DFT results

- Cs2Tl3Cl5 in C2/m, (100) surface, 6.7 Å film: LDA electron affinity 2.35 eV
- orthorhombic Mg<sub>3</sub>SSe<sub>2</sub> in #71, (100)-oriented surface, t<sub>film</sub> = 9.5 Å: BEEF-vdW electron affinity 4.08 eV
- BeCN<sub>2</sub>, film with its surfaces parallel to the (100) planes, thickness ≈ 9 Å, indices referred to the ordered cell, Si substituted for the outermost C: GGA-PBEsol electron affinity 4.61 eV
- monoclinic Sn<sub>4</sub>SSe<sub>7</sub> in #8, freestanding sheet, 1-layer slab: rVV10 (remark: doubtful) electron affinity 5.47 eV
- hexagonal Na<sub>3</sub>Sr<sub>3</sub>Sb<sub>2</sub>Bi in #189, (10-10)-oriented surface, t<sub>film</sub> = 14.2 Å: HSEsol+SOC electron affinity 2.24 eV
- trigonal InGeS<sub>3</sub> in #162, freestanding sheet, 2-layer slab: PBEsol+D3(BJ) electron affinity 4.69 eV
- AgOF, film with its surfaces parallel to the (010) planes, thickness ≈ 10 Å, indices referred to the ordered cell, Au substituted for the outermost Ag: vdW-DF-cx electron affinity 5.70 eV
- β-B<sub>2</sub>O<sub>3</sub>, (010)-oriented surface, t<sub>film</sub> = 4.6 Å: r²SCAN electron affinity 0.96 eV